Crystal	Case	Method	Remark	log10(r_net / s⁻¹) per site at 150 °C, competing reactions neglected	log10(r_net / s⁻¹) per site at 250 °C, competing reactions neglected	log10(r_net / s⁻¹) per site at 350 °C, competing reactions neglected
clean W(110)	reaction [C2H3O2]* + MoCp2H2 → H* + [C2H3O2]MoH(C5H5)2* (MoCp2H2 = bis(cyclopentadienyl)dihydridomolybdenum) at a full inhibitor layer of acetic acid (bound by AcOH → C2H3O2* + ½ H2; 7.4 per nm²), less one molecule per cell,, cell footprint 1.48 nm², gas pressure set to 10 Pa	transition-state theory on rev-vdW-DF2//r²SCAN+rVV10	not checked against measurements; from a constrained structure, not a true saddle; the final products' energy is unknown; with estimated vibrations	-89.7	-72.7	-61.2